An yttrium dopant on a titanium site (Y_Ti) in anatase titanium(IV) oxide (charge -1, atom: Ti with 6 O at 1.91 to 2.00 Å, 3.1 Å from the defect) was studied in r²SCAN ΔSCF (remark: such values missed their lab check, which had only other elements), where its core-level Ti 2p binding-energy shift (relative to the perfect crystal) equals -0.18 eV, its initial-state part of the Ti 2p shift (relative to the perfect crystal) equals -0.24 eV and its final-state (screening) part of the Ti 2p shift (relative to the perfect crystal) equals 0.06 eV.
Within LAK ΔSCF on r²SCAN geometries, a Ti atom (bonded to 1 H at 1.85 Å and 5 N at 2.01 to 2.18 Å; bonded to the added H; in the electrode's outer plane) at interstitial H (1.7 Å into the monoclinic HfO2(010) from the electrode's outer plane) in a stack of monoclinic HfO2(010) between TiN(001) electrodes (remark: atoms' shifts narrowly missed their lab check; one small model of the interface; the stack has a lower, rebuilt form; includes a wider rearrangement of the stack; atoms move off their sites) is found to have a core-level Ti 2p binding-energy shift (relative to the same atom without the defect) of -0.15 eV.
Within PBEsol ΔSCF on r²SCAN geometries, a Ti atom (bonded to 3 N at 1.98 to 2.09 Å, 2 O at 2.17 to 2.18 Å and 1 Cl at 2.43 Å; bonded to the added Cl; in the electrode's outer plane that the polarization points away from) at Cl on O's site (1.6 Å into the orthorhombic Hf0.5Zr0.5O2 from the electrode's outer plane that the polarization points away from) in a stack of o-phase Hf0.5Zr0.5O2 MIM stack (TiN(111) electrodes, O excess of 5.6 atoms nm⁻²) (remark: atoms' shifts narrowly missed their lab check; one small model of the interface; the oxide has a head-to-head domain wall) is found to have a core-level Ti 2p binding-energy shift (relative to the same atom without the defect) of -0.38 eV, an initial-state part of the Ti 2p shift (relative to the same atom without the defect) of -0.49 eV and a final-state (screening) part of the Ti 2p shift (relative to the same atom without the defect) of 0.11 eV.
A Ti atom (bonded to 1 O at 1.98 Å and 5 N at 2.09 to 2.14 Å; 2.2 Å from the defect's centre; in the electrode's outer plane) at an O vacancy (2.0 Å into the monoclinic ZrO2(010) from the electrode's outer plane) in a stack of monoclinic ZrO2(010) between TiN(001) electrodes with 5.5 more O per nm² was studied in PBEsol ΔSCF on r²SCAN geometries (remark: atoms' shifts narrowly missed their lab check; one small model of the interface; includes a wider rearrangement of the stack; atoms move off their sites; the defect has rebonded away from its first site), where its core-level Ti 2p binding-energy shift (relative to the same atom without the defect) equals -0.49 eV, its initial-state part of the Ti 2p shift (relative to the same atom without the defect) equals -0.45 eV and its final-state (screening) part of the Ti 2p shift (relative to the same atom without the defect) equals -0.04 eV.
An yttrium dopant on a titanium site (Y_Ti) in tetragonal strontium titanium trioxide (charge -1, atom: Ti with 6 O at 1.85 to 2.01 Å, 3.9 Å from the defect) was studied in HSE06 ΔSCF on r²SCAN geometries (remark: such values missed their lab check, which had only other elements), where its core-level Ti 2p binding-energy shift (relative to the perfect crystal) equals -0.11 eV.
A Ti atom (bonded to 5 N at 1.91 to 2.21 Å; 2.0 Å from the defect's centre; in the electrode's outer plane against the amorphous HfO2) at an O vacancy (2.1 Å into the amorphous HfO2 from the electrode's outer plane) in a stack of MIM capacitor with TiN(001) electrodes, amorphous HfO2 and amorphous SiO2 dielectrics and 1.7 added O per nm² was studied in r²SCAN ΔSCF (remark: atoms' shifts narrowly missed their lab check; one small model of the interface; includes a wider rearrangement of the stack; atoms move off their sites), where its core-level Ti 2p binding-energy shift (relative to the same atom without the defect) equals -0.06 eV.